When an isolated slab with 3 metal-atom layers built from bulk ferroelectric Pca21 ZrO2 in the (110) orientation (polar axis: c, adsorbates: none) is calculated with r2SCAN on r2SCAN+rVV10 geometries (remark: not checked against measurements; the film left that phase as it relaxed, and what it became depends on the search), the excess energy per surface area (mean of both faces, relative to the crystal) is 1.556 J/m², the energy relative to the bulk monoclinic (P21/c) phase is 1253.0 meV per cation and the magnitude of the difference between its faces' vacuum levels is 0.00 eV.
When an isolated slab with 6 metal-atom layers built from bulk ferroelectric Pca21 HfO2 in the (001) orientation (polar axis c, with 2 × (O added as a peroxide) on each face per 26 Å² cell, faces named by its polarization as cut) is calculated with PBEsol on r2SCAN+rVV10 geometries (remark: not checked against measurements; the film left that phase as it relaxed, and what it became depends on the search), the excess energy per surface area (mean of both faces, relative to the crystal and free O2 at 0 K) is 1.760 J/m², the energy relative to the bulk monoclinic (P21/c) phase and free O2 at 0 K is 539.7 meV per cation and the vacuum level at the polarization's positive face minus that at its negative face is 0.00 eV.